First-principles data

hybrid DFT (HSE06) gives the (11-20) facet of Sr-La-Ir-Ga compound SrLaIr<sub>2</sub>Ga<sub>2</sub> [P-3m1, #164] (8.6 Å thick film) a computed electronic band gap of 0.0 eV. HSE03 predicts that Ti3Ag [P4/nmm] has a computed electronic band gap of 0.0 eV. hybrid DFT (HSE06) gives the (100) surface of Fe7Ni3 [C2/m] (6.3 Å film) a magnetic moment per atom of 2.3 μB per atom. hybrid DFT (HSE06) predicts that the (001) facet of CrPdAs (chromium palladium arsenide) [Pnma, #62] (11.3 Å thick film) has a mean density of states in a window of roughly ±0.2 eV centred on E<sub>F</sub> of 0.307 states/eV per atom and a spin polarisation of the electronic states near the Fermi level of 18.87 %. hybrid DFT (HSE06) gives HfTi<sub>5</sub>V<sub>2</sub>N<sub>4</sub> (hafnium titanium vanadium nitride) [Pm, #6] a K<sub>0</sub> of 235 GPa. r2SCAN+D3(BJ) gives a neutral Te vacancy defect (site 4 of 7) in Zr<sub>3</sub>TiSeTe<sub>7</sub> [P3m1, #156] (simulation box of 36 atoms) a mean outward NN displacement Δr around the defect of 0.287 angstrom and a largest displacement magnitude among host-lattice atoms of 0.317 angstrom. rev-vdW-DF2 gives a substitutional Sr impurity at the Y site (12-fold site) in Y-Cu-In compound Y<sub>4</sub>CuIn [P2<sub>1</sub>/m, #11] (substituted fraction x = 1/16) a mean density of states in a window of roughly ±0.4 eV centred on E<sub>F</sub> of 1.066 states/eV per atom. PET-OMat-S (machine-learned potential) predicts that a neutral Ga vacancy in RuNiGaAl [Pmmm] (32-atom cell, from the pure elements) has an energy of formation of 2.0 eV. DFT (r2SCAN) gives a neutral Pd-on-Au antisite in Pd-Au-Zn compound Pd<sub>2</sub>AuZn<sub>3</sub> [P4/mmm, #123] (simulation box of 24 atoms) a mean density of states in a window of roughly ±0.4 eV centred on E<sub>F</sub> of 0.290 states/eV per atom. DFT (r2SCAN) gives a neutral S vacancy defect (site 3 of 3) in Ge<sub>6</sub>S<sub>3</sub>SeTe<sub>2</sub> [Pm, #6] (24 atoms per supercell, pure elements as reference) (remark: doubtful: it includes the strain energy of another functional's geometry) an energy of formation of 2.1 eV. DFT (r2SCAN) gives the (100) facet of TiV<sub>2</sub>N (titanium vanadium nitride) [P4/nmm, #129] (7.5 Å thick film) an average nearest-neighbor distance ⟨d<sub>NN</sub>⟩ of 2.085 angstrom, a slab thickness between the outermost nuclei of 5.933 angstrom and a shortest interatomic contact of 1.869 angstrom. rMS-RPBEl predicts that a neutral H interstitial in IrPt7 [Fm-3m] (32-atom cell) has a mean density of states in a window of roughly ±0.4 eV centred on E<sub>F</sub> of 1.413 states/eV per atom. DFT (PBEsol) predicts that Ag<sub>2</sub>SnS<sub>2</sub>Te [Cmc2<sub>1</sub>, #36] has a formation energy of -0.2 eV/atom. N12-SX gives a sheet of ordered Hf<sub>0.75</sub>Zr<sub>0.25</sub>S<sub>2</sub> [R-3m, #166] (layer number N = 1) a valence band maximum below the vacuum level of 7.0 eV. hybrid DFT (HSE06) predicts that the Rh-Cu compound Rh<sub>5</sub>Cu [P4/mmm, #123] (remark: doubtful: it includes the strain energy of another functional's geometry) has a formation energy of 0.0 eV/atom. DFT (LDA) predicts that RbGaF3 [P-1] (remark: doubtful: it includes the strain energy of another functional's geometry) has a formation energy of -2.7 eV/atom. DFT (PBEsol) predicts that a (010) film of Ti-Pt compound TiPt<sub>2</sub> (t ≈ 8 Å, outermost Pt atoms replaced with Pd) has a workfunction of 4.4 eV. SevenNet-l3i5 (machine-learned potential) predicts that the Sm-Zn-Al compound SmZn<sub>2</sub>Al<sub>2</sub> [I4/mmm, #139] (remark: not the ground state) has a formation energy of -0.5 eV/atom. hybrid DFT (HSE06) predicts that a neutral Se vacancy (site 1 of 2) in MnSe [R-3m] (24-atom cell, Se-rich) (remark: not the ground state; doubtful: it includes the strain energy of another functional's geometry) has an energy of formation of 5.5 eV. HISS predicts that a neutral Zn interstitial in LaZnGa3 [I4mm] (25-atom cell) has a mean density of states in a window of roughly ±0.4 eV centred on E<sub>F</sub> of 0.232 states/eV per atom. DFT (PBEsol) gives a neutral Si vacancy defect (site 2 of 2) in Ge<sub>7</sub>Si<sub>2</sub>C<sub>3</sub> [Cm, #8] (36 atoms per supercell, pure elements as reference) an energy of formation of 1.1 eV. AM05 gives the Pt-Ni-Al compound PtNi<sub>5</sub>Al<sub>6</sub> [Pmmm, #47] a mean density of states in a window of roughly ±0.4 eV centred on E<sub>F</sub> of 0.424 states/eV per atom. hybrid DFT (HSE06) gives BaTa<sub>2</sub>Se<sub>5</sub>S [Cm, #8] a hole effective mass (harmonic mean over directions) of 0.431 m_e. MS2 predicts that a substitutional Sn impurity at the Ge site (site 1 of 3) in Ca<sub>2</sub>Ir<sub>3</sub>NiGe<sub>4</sub> (calcium iridium nickel germanide) [C222, #21] (substituted fraction x = 1/12) has a mean density of states in a window of roughly ±0.4 eV centred on E<sub>F</sub> of 0.544 states/eV per atom.